DFT results

beryllium copper bromide BeCu2Br4 [I-42m, #121] / r2SCAN meta-GGA / reciprocal of the direction-averaged inverse hole effective mass: 1.355 mₑ
copper germanate (CuGeO3) [C2/m, #12] / r²SCAN+D3(BJ) (remark: not the ground state; doubtful) / reciprocal of the direction-averaged inverse hole effective mass: 2.114 mₑ
PbN3Br [Pnma, #62] / r2SCAN meta-GGA / reciprocal of the direction-averaged inverse hole effective mass: 0.774 mₑ
calcium silver indium selenide Ca2AgInSe4 [I-42m, #121] / GGA-PBEsol (remark: doubtful) / reciprocal of the direction-averaged inverse hole effective mass: 3.982 mₑ
ordered CdTe0.5Se0.5 [P-4m2, #115] / GGA-PBEsol / reciprocal of the direction-averaged inverse hole effective mass: 0.123 mₑ / Γ-point frequency of the computational cell's topmost phonon branch: 173.9 cm^-1 / alloy formation enthalpy from the F-43m parent compounds CdSe and CdTe: 13.64 meV per atom
Pb2SiGeO6 [Fm-3m] / HSE06 hybrid DFT / reciprocal of the direction-averaged inverse hole effective mass: 0.491 mₑ / alloy formation enthalpy from the Pm-3m parent compounds PbSiO3 and PbGeO3: -6.912 meV per atom
W4Se2STe5 [Cm, #8] / r²SCAN+rVV10 / reciprocal of the direction-averaged inverse hole effective mass: 1.365 mₑ / alloy formation enthalpy from the Cm parent compounds W4Se3Te5 and W4S3Te5: 1.645 meV per atom
rubidium sodium tantalum selenide RbNa2TaSe4 [I-42m, #121] / r2SCAN meta-GGA / reciprocal of the direction-averaged inverse hole effective mass: 1.126 mₑ
Mg2SeI2 [R-3m], sheet, 2 layers / r²SCAN+D3(BJ) / reciprocal of the direction-averaged inverse hole effective mass: 0.533 mₑ
indium aluminum gallium phosphide In2AlGa3P6 [Cm, #8] / GGA-PBEsol / reciprocal of the direction-averaged inverse hole effective mass: 0.232 mₑ / alloy formation enthalpy from the C2/m parent compounds InGa2P3 and InAl2P3: -1.377 meV per atom
Os4Sb4TeS3 [P1] / r2SCAN meta-GGA / reciprocal of the direction-averaged inverse hole effective mass: 0.814 mₑ / alloy formation enthalpy from the P21/c parent compounds OsSbTe and OsSbS: 50.37 meV per atom
silver indium hafnium sulfide AgInHfS3 [Cmcm, #63] / rMS-RPBEl (remark: doubtful) / reciprocal of the direction-averaged inverse hole effective mass: 0.417 mₑ
BaAg2HfSe4 [I222] / DFT-LDA / reciprocal of the direction-averaged inverse hole effective mass: 0.324 mₑ
platinum triiodide (PtI3) [C2/c, #15] / r2SCAN meta-GGA / reciprocal of the direction-averaged inverse hole effective mass: 1.304 mₑ
wurtzite aluminum arsenide [P63mc, #186] / DFT-LDA / reciprocal of the direction-averaged inverse hole effective mass: 0.284 mₑ
lithium magnesium indium selenide LiMg2InSe4 [Ama2, #40] / GGA-PBEsol / reciprocal of the direction-averaged inverse hole effective mass: 0.491 mₑ / median photon energy of the optical transitions: 5.421 eV
silicon carbide (SiC) [P42/mnm, #136] / r2SCAN meta-GGA / reciprocal of the direction-averaged inverse hole effective mass: 0.546 mₑ / VRH shear modulus G: 160.7 GPa / Hill-averaged Young's modulus: 385.3 GPa / elastic constant C11: 392.8 GPa / elastic constant C12: 125.7 GPa / elastic constant C13: 84.65 GPa; vs measured: SiC (phase not stated): hole mass 1 m_e (mean value), shear modulus 174 GPa, Young's modulus 440 GPa (ceramic, highly dense)
LaH2Cl [R-3m, #166], two-dimensional crystal, 3-layer slab / rVV10 / reciprocal of the direction-averaged inverse hole effective mass: 0.377 mₑ
ordered CdS0.2Se0.8 [I-4, #82] / r2SCAN meta-GGA / reciprocal of the direction-averaged inverse hole effective mass: 0.255 mₑ
titanium manganese oxide TiMn2O6 [P-31m, #162] / r2SCAN meta-GGA (remark: not the ground state) / reciprocal of the direction-averaged inverse hole effective mass: 1.282 mₑ / largest local magnetic moment (spin contribution): 2.580 μ_B
Mo3W2S6Se4 [Cm, #8] / optB88-vdW / reciprocal of the direction-averaged inverse hole effective mass: 0.800 mₑ
MgBeZnTe3 [P3m1] / r²SCAN+D3(BJ) / reciprocal of the direction-averaged inverse hole effective mass: 0.313 mₑ
Ba2Sr2S3O [I4/mmm] / LDA (VWN) (remark: doubtful) / reciprocal of the direction-averaged inverse hole effective mass: 0.806 mₑ
ordered Zn0.75Cd0.25O2 [R-3, #148] / GGA-PBEsol / reciprocal of the direction-averaged inverse hole effective mass: 1.129 mₑ / VRH shear modulus G: 57.17 GPa / Hill-averaged Young's modulus: 151.9 GPa / Γ-point frequency of the computational cell's topmost phonon branch: 859.2 cm^-1 / alloy formation enthalpy from the Pa-3 parent compounds ZnO2 and CdO2: 20.29 meV per atom / ν (Hill average): 0.329
Zn12Sb5As3O24 [P1, #1] / r2SCAN meta-GGA / reciprocal of the direction-averaged inverse hole effective mass: 2.865 mₑ / VRH shear modulus G: 17.26 GPa / Hill-averaged Young's modulus: 43.66 GPa / Γ-point frequency of the computational cell's topmost phonon branch: 773.3 cm^-1 / alloy formation enthalpy from the P21/c parent compounds Zn3As2O6 and Zn3Sb2O6: 1.006 meV per atom / ν (Hill average): 0.265
Nb2SbO7F [Cmmm, #65] / HSE06 hybrid DFT / reciprocal of the direction-averaged inverse hole effective mass: 2.060 mₑ
strontium magnesium antimonide Sr2MgSb2 [Cmc21, #36] / revTPSS / reciprocal of the direction-averaged inverse hole effective mass: 0.526 mₑ
nickel zinc cadmium oxide Ni6ZnCdO14 [R3, #146] / r2SCAN meta-GGA (remark: doubtful) / reciprocal of the direction-averaged inverse hole effective mass: 7.294 mₑ
yttrium scandium indium nitride YSc2InN4 [P2/m, #10] / WC / reciprocal of the direction-averaged inverse hole effective mass: 0.404 mₑ
AlScGa2In4O12 [P1, #1] / r2SCAN meta-GGA / reciprocal of the direction-averaged inverse hole effective mass: 2.157 mₑ / alloy formation enthalpy from the P1 parent compounds In2GaAlO6 and In2GaScO6: -1.824 meV per atom
In2TeS4 [I4/m, #87] / r2SCAN meta-GGA / reciprocal of the direction-averaged inverse hole effective mass: 2.331 mₑ
magnesium mercury zinc telluride MgHg2Zn2Te5 [R3m, #160] / AM05 / reciprocal of the direction-averaged inverse hole effective mass: 0.113 mₑ